We ran r²SCAN+rVV10 on one CH4 molecule in amorphous SiO2 of ordinary density, built by bond switching (at one cell's bottleneck, in a ring of 7 Si and 7 O atoms, centred 2.22 Å from the nearest atom of the undisturbed glass, closest contact H to O 2.11 Å, at the transition state) (remark: the glass is a bond-switching model) and found that its harmonic wavenumber of the guest with the glass held still (highest mode) is 3320 cm-1, its harmonic wavenumber of the guest with the glass held still (2nd highest mode) is 3260 cm-1, its harmonic wavenumber of the guest with the glass held still (3rd highest mode) is 3200 cm-1, its harmonic wavenumber of the guest with the glass held still (4th highest mode) is 3100 cm-1, its harmonic wavenumber of the guest with the glass held still (5th highest mode) is 1600 cm-1 and its harmonic wavenumber of the guest with the glass held still (6th highest mode) is 1560 cm-1.